Calculations on Ni3PdSi2Sn2 [Pm] (-0.5% equibiaxial strain in (001)) with PBEsol yield a longest Si bond length in the first coordination shell of 2.481 Å and a strain perpendicular to the (001) plane of 0.695 %.

With PBE, we obtain for GeSiTi2 [Pmmm] (5 GPa) a longest Si bond length in the first coordination shell of 2.874 Å and a volume change of -3.901 %.

With PBEsol, we obtain for O3SiZn [Cm] (uniaxial [001] strain of +1%) a longest Si bond length in the first coordination shell of 1.870 Å and a mean ε_trans of -0.447 %.

Calculations on Y2GeSiO7 [Cm] (-1.5% uniaxial strain along [001]) with PBE yield a longest Si bond length in the first coordination shell of 1.655 Å and a mean ε_trans of 0.513 %.

Calculations on O6Si2Sn [C2] (6 GPa) with r²SCAN yield a longest Si bond length in the first coordination shell of 1.632 Å and a volume change of -12.92 %.

With PBEsol, we obtain for Ti7NiSi8 [Cm] (+0.8% biaxial strain in the (100) plane) a longest Si bond length in the first coordination shell of 2.798 Å and a strain perpendicular to the (100) plane of -0.610 %.

With PBE, we obtain for Si4GeC3 [Cm] (-1.5% uniaxial strain along [010]) a longest Si bond length in the first coordination shell of 2.119 Å and a mean ε_trans of 0.220 %.

Calculations on SiSn [Pmma] with PBEsol yield a longest Si bond length in the first coordination shell of 2.589 Å.

Calculations on GeSi2N4 [Imma] (-0.8% biaxial strain in the (001) plane) with PBE yield a longest Si bond length in the first coordination shell of 1.914 Å and a strain perpendicular to the (001) plane of 0.587 %.

Calculations on ZrTiSi4 [Amm2] (+3% biaxial strain in the (001) plane) with PBEsol yield a longest Si bond length in the first coordination shell of 3.066 Å and a strain perpendicular to the (001) plane of -2.163 %.

With PBEsol, we obtain for GeSi3Ti4 [P2/m] (10 GPa) a longest Si bond length in the first coordination shell of 2.793 Å and a volume change of -6.728 %.

Calculations on GeO7Sc2Si [Cm] (+1.6% equibiaxial strain in (010)) with PBE yield a longest Si bond length in the first coordination shell of 1.669 Å and a strain perpendicular to the (010) plane of -1.681 %.

Calculations on PtPdNi2Si4 [Pm] (-2.4% biaxial strain in the (010) plane) with PBE yield a longest Si bond length in the first coordination shell of 2.649 Å and a strain perpendicular to the (010) plane of 3.515 %.

Calculations on GeSi [C2/m] (+0.75% equibiaxial strain in (100)) with PBE yield a longest Si bond length in the first coordination shell of 2.449 Å and a strain perpendicular to the (100) plane of -0.316 %.

With r²SCAN, we obtain for Pd3Pt2RuSi3 [Pm] (uniaxial [100] strain of -2.25%) a longest Si bond length in the first coordination shell of 2.624 Å and a mean ε_trans of 1.015 %.

With r²SCAN, we obtain for WMoGe2Si2 [Cm] (+1.2% biaxial strain in the (010) plane) a longest Si bond length in the first coordination shell of 2.782 Å and a strain perpendicular to the (010) plane of -0.580 %.

With r²SCAN, we obtain for Si4Ti2VZr [Pmmm] a longest Si bond length in the first coordination shell of 2.963 Å.

With r²SCAN, we obtain for Mo2Si8TaW [Pmmm] (+1.5% equibiaxial strain in (100)) a longest Si bond length in the first coordination shell of 2.710 Å and a strain perpendicular to the (100) plane of -1.018 %.

Calculations on Ge3MoSi3W2 [Cm] (+1.5% equibiaxial strain in (001)) with PBE yield a longest Si bond length in the first coordination shell of 2.803 Å and a strain perpendicular to the (001) plane of -0.534 %.

Calculations on GePd2Pt2Si3 [Pm] (+1% equibiaxial strain in (001)) with PBE yield a longest Si bond length in the first coordination shell of 2.944 Å and a strain perpendicular to the (001) plane of -1.058 %.

Calculations on GeO6Si2 [C2] (+0.5% equibiaxial strain in (001)) with r²SCAN yield a longest Si bond length in the first coordination shell of 1.624 Å and a strain perpendicular to the (001) plane of -0.183 %.

Calculations on GeO8Si3 [C2] (+0.8% equibiaxial strain in (001)) with LDA yield a longest Si bond length in the first coordination shell of 1.619 Å and a strain perpendicular to the (001) plane of 0.138 %.

With PBEsol, we obtain for RuCo2PdSi8 [Pmmm] (at 16 GPa) a longest Si bond length in the first coordination shell of 2.627 Å and a volume change of -7.464 %.

With PBEsol, we obtain for Ge3Si2Sn3 [Pmm2] (uniaxial [010] strain of -1%) a longest Si bond length in the first coordination shell of 2.589 Å and a mean ε_trans of 0.234 %.

Calculations on GeNi2Si [Pmn21] (+2% equibiaxial strain in (001)) with PBEsol yield a longest Si bond length in the first coordination shell of 2.397 Å and a strain perpendicular to the (001) plane of -2.091 %.

Calculations on TiNbGeSi3 [C2] (+0.5% uniaxial strain along [100]) with PBEsol yield a longest Si bond length in the first coordination shell of 3.277 Å and a mean ε_trans of -0.078 %.

With PBE, we obtain for high-temperature clinoenstatite (MgO3Si) (uniaxial [001] strain of -2%) a longest Si bond length in the first coordination shell of 1.687 Å and a mean ε_trans of 0.495 %.

With PBEsol, we obtain for TaTi3Si3Ge [Pmm2] (+2.4% biaxial strain in the (001) plane) a longest Si bond length in the first coordination shell of 2.964 Å and a strain perpendicular to the (001) plane of -2.418 %.

Calculations on Ge7Mo4Si [Pm] (-0.5% equibiaxial strain in (001)) with PBEsol yield a longest Si bond length in the first coordination shell of 2.646 Å and a strain perpendicular to the (001) plane of 0.263 %.

With PBE, we obtain for CoGeNiSi [Pmn21] a longest Si bond length in the first coordination shell of 2.732 Å.

With PBEsol, we obtain for C49 Si2Zr (+0.5% equibiaxial strain in (001)) a longest Si bond length in the first coordination shell of 2.967 Å and a strain perpendicular to the (001) plane of -0.282 %.

Calculations on MnP-type NiSi [Pnma] (2.5 GPa) with PBEsol yield a longest Si bond length in the first coordination shell of 2.647 Å and a volume change of -1.336 %.